Simulation summary

| formula | space group | method | remark | result |
|---|---|---|---|---|
| (110)-oriented Pa1 Ru1 surface | Pm-3m | PBE | perhaps lowered by a distortion | γ_surf 1.04 J/m^2 |
| As1 Cu2 | P4/nmm | r2SCAN | - | total magnetic moment per atom 0.00 μB/atom |
| (Y9Lu3)(Ga8)(Al12)O48:Ce garnet | - | ΔSCF with PBEsol | - | optical emission energy 2.465 eV |
| I1 La1 Po1 | P2_1/c | r2SCAN | - | volume per atom 42.3 Å³ per atom |
| Au impurity in Ir at 400 °C and −0.5 GPa | - | Our DFT code (LDA) | positive pressure is hydrostatic tension | vacancy–solute binding energy 0.157 eV; impurity relaxation volume 2.47 Å^3; effective attempt frequency 2.57 THz; common logarithm of the diffusion constant of the solute in cm²/sec -34.92 |
| monoclinic yttrium oxide hydroxide | - | r2SCAN+rVV10 | - | ρ 4.63 g/cm3; formation energy ΔE_cp relative to the most competing phases -26 meV per atom; cohesive energy 6.01 eV/atom |
| Cs2Mg2(SO4)3 | P213 | DD-r2SCANH with spin-orbit coupling | - | DD-r2SCANH minimum direct gap minus fundamental gap 0.01 eV |
| Li1 Rb1 Se1 | P4/nmm | HSE06 | - | calculated direct band gap 3.44 eV |
| Bi1 I2 La2 | R-3m | rev-vdW-DF2 | - | volume per atom 39.6 Å³ per atom |
| Cl5 Cs3 I1 Sc1 | C2/c | HSE06 | - | calculated direct band gap 4.42 eV |
| hole polaron in zircon-structured HfSiO4 strained by 0% and −3% | - | HSE with exact exchange tuned to Koopmans' condition for each design | - | self-localization energy 0.398 eV; hopping activation energy E_a 0.167 eV; optical trap depth E_opt 1.87 eV; remaining energy (after removal of the hole) 0.000 eV |
| H\|Si2\|H with 25×10¹² holes per cm² | - | VASP (PBE, rigid bands) | - | Stark shift of the band gap -6 meV |